Calculated properties

the gas-phase reaction Y(EtCp)3 + H2O → Y(EtCp)2(OH) + EtCpH by PBE0-D3(BJ) (remark: not checked against measurements) => molar enthalpy of reaction, Δ_rH_m, at 298 K 18.0 kJ mol⁻¹, reaction entropy change at 298 K, 1 bar 55 J/(mol K)
cleavage of the Si–O bond in the Sn silicate model cluster Si(OH)3-OSn(OH)3 by aqueous HF2⁻, 3 added explicit waters, c(etchant) = 1 mol/L, along the associative path by LC-ωPBE-D3(BJ)/SMD//B3LYP-D4 (remark: this method missed its lab check; the metal has fewer neighbors than in many solids, so may react far more easily than its film; the metal may hold too few waters; forms with a further bridge, which can be much lower, were left out) => Gibbs energy of activation at 25 °C taken as the largest increase from the reactants or any preceding minimum 45.7 kJ mol⁻¹, lg(k/s⁻¹) per bond from Eyring theory at 25 °C and c(etchant) = 1 mol/L 4.8
Rh on Ti's site in amorphous TiSi, mean over sites by RPBE on r2SCAN geometries (remark: not checked against measurements; a learned potential made the glass; some hops don't start from their lowest state; sites were chosen for an easy hop of the host's atom) => migration barrier into a neighboring Ti vacancy 0.69 eV
gas-phase reaction SiH3(Me-amd) → SiH2(Me-amd) + H, Me-amd: N,N'-dimethylacetamidinato by CCSD(T)//PBE0-D3(BJ) => BDE_298 384.8 kJ mol⁻¹
a-Al2O3 with a surface OH coverage of 7.2 per nm², H2 adsorbed on a full inhibitor layer of (dimethylamino)trimethylsilane (bound by SiMe3(NMe2) + H* → SiC3H9* + C2H7N; 2.7 per nm²), 1.11 nm² of surface per supercell by transition-state theory on ωB97M-V//r2SCAN+rVV10 (remark: r2SCAN+rVV10 missed its lab check on layers' densities and losses; one patch of a glass that a learned potential made; the slab has a lower form) => activation energy for molecular desorption from the Arrhenius equation at 250 °C 0.03 eV, 150 °C rate constant for desorption as the intact molecule, as log10(k/s⁻¹) 12.1, 250 °C rate constant for desorption as the intact molecule, as log10(k/s⁻¹) 12.2, 350 °C rate constant for desorption as the intact molecule, as log10(k/s⁻¹) 12.3, 450 °C rate constant for desorption as the intact molecule, as log10(k/s⁻¹) 12.3
8-formula-unit anatase TiO2 supercell with 1 Si substituted for Ti, (101) film at -2% biaxial strain, space group Cm, the ideal anatase cell's axes by PBEsol (remark: the same calculation in PBEsol on the r2SCAN+rVV10 structure missed its lab check) => optical dielectric constant ε_opt (E ∥ a) 6.24, optical dielectric constant along the b axis 6.46, c-axis electronic dielectric constant 5.96
model SiOCH: methylated a-SiO2, 2.8 Si-CH3 nm⁻², 1.4 OH nm⁻², reaction O-H* + Ru(tmm)(CO)3 → O-Ru(CO)3(tmm·H)* (Ru(tmm)(CO)3 = tricarbonyl(trimethylenemethane)ruthenium) at a full inhibitor layer of acetic acid (bound by AcOH + OH* → C2H3O2* + H2O; 0.7 per nm²), 1.45 nm² of surface per supercell by ωB97M-V//r2SCAN+rVV10 (remark: not checked against measurements; one patch of a glass that a learned potential made; the slab may have a lower form) => ΔE_TS (vs. separated reactants) 2.16 eV, surface reaction barrier starting from the adsorbed state 2.72 eV, increase in TS energy caused by the inhibitor, relative to the uninhibited surface, each at its best site 1.52 eV, final-state energy with products adsorbed, relative to reactants at infinite separation 0.97 eV
bare Ru(0001) slab, inhibitor layer of butanal (bound by butanal → C4H7O* + ½ H2), 1.57 nm² of surface per supercell by rev-vdW-DF2//r2SCAN+rVV10 (remark: r2SCAN+rVV10 missed its lab check on layers' densities and losses) => reaction energy per molecule for raising the grafting density from 3.8 to 4.4 nm⁻² 0.11 eV
bare W(110) slab, reaction SiMe2(C2H4CF3)(NMe2) → SiC6H13NF3* + CH3* (SiMe2(C2H4CF3)(NMe2) = (dimethylamino)dimethyl(3,3,3-trifluoropropyl)silane), 1.13 nm² of surface per supercell by rev-vdW-DF2//r2SCAN+rVV10 (remark: r2SCAN+rVV10 missed its lab check on barriers) => surface reaction barrier starting from the adsorbed state 0.83 eV, ΔE_TS (vs. separated reactants) -0.38 eV
amorphous organosilicate dielectric (SiCOH) containing one -CH3 group per silicon atom (simulated as Si22C22O33H66), reaction Si-CH3 + HCl → Si-Cl + CH4 of one molecule with one Si-CH3 bond, one representative site, d(Si–C) = 1.84 Å, attacked Si bound to 3 O + 1 C, leaving C to 3 H + 1 Si, ∠Si–C–X = 109°, 112°, 112° by r2SCAN+rVV10 (remark: this method missed its lab check on reaction energies; the glass is a bond-switching model) => change in Gibbs free energy for reaction plus byproduct release to the gas at 1 bar per gaseous species and 25 °C -1.00 eV, change in Gibbs free energy for reaction plus byproduct release to the gas at 1 bar per gaseous species and 400 °C -0.96 eV, change in Gibbs free energy for reaction plus byproduct release to the gas at 1 bar per gaseous species and 900 °C -0.89 eV
Na2AuSn3 (P63/mmc), r2SCAN structure by r2SCAN + Boltzmann transport with a constant mean free path (remark: not checked against measurements) => transverse orbital magnetoresistance Δρ/ρ at Bλ = 100 T nm (averaged over three axes) 7.3 %, transverse orbital magnetoresistance Δρ/ρ at Bλ = 1000 T nm (averaged over three axes) 150 %, ordinary (orbital) longitudinal magnetoresistance averaged over three axes at a field–mean-free-path product of 100 T nm 3.9 %, ordinary (orbital) longitudinal magnetoresistance averaged over three axes at a field–mean-free-path product of 1000 T nm 43 %
aqueous SiH(NH2)2-NHSiH3 + H2O reaction (Si–N cleavage, cluster model of hydrogen-rich nitride or polysilazane), microsolvated by 3 additional waters, in pure water, associative channel by LC-ωPBE-D3(BJ)/SMD//B3LYP-D4 (remark: this method missed its lab check; in ωB97M-V/SMD it lies below a neighboring minimum, so is no barrier from that side) => Gibbs energy ΔG of transition state 3 (hydrogen transfer step) with respect to infinitely separated reactants at 25 °C 14.8 kJ mol⁻¹
[RhCl6]³⁻ anion in water, singlet state, octahedral geometry by ωB97M-V/SMD//B3LYP-D4 with no outer waters => IAO charge on Rh 0.91 e, mean partial charge per chlorine ligand in the intrinsic atomic orbital basis -0.65 e
rutile titania (No. 136), interstitial silicon (Si_i) by HSE06 + a hydrogenic model with r2SCAN's band mass (remark: a lower state may be missing; the host's gap is unsure; this method missed its lab check) => charge-state transition level (4+/3+) referenced to the VBM 3.39 eV, charge-state transition level (4+/3+) under the CBM 0.02 eV
initially bare Ir(111), after adsorbing 11.8 Cl per nm², reaction HCl(g) → Cl(surface) + 1/2 H2(g), 0.76 nm² cell by RPBE//r2SCAN+rVV10 (remark: r2SCAN+rVV10 missed its lab check; a rebuilt layer, which a real surface needn't reach) => average reaction energy from zero to this coverage 0.11 eV
bare MgO(100), surface Mg atom (bonded to 5 O, and to F of the adsorbate; 0.1 Å above the adsorbate-free surface's top heavy atom; one of 4 alike) beside intact adsorbed WF6, coverage 0.71 per nm² by PBEsol ΔSCF on r2SCAN+rVV10 geometries (remark: its lab check passed, but had no case like this; its calibration, in a metal, may not carry over; a bond of the surface opens) => Mg 2p3/2 XPS peak position on a binding-energy scale zeroed at the adsorbate-free surface's vacuum level and calibrated with one measured line 53.80 eV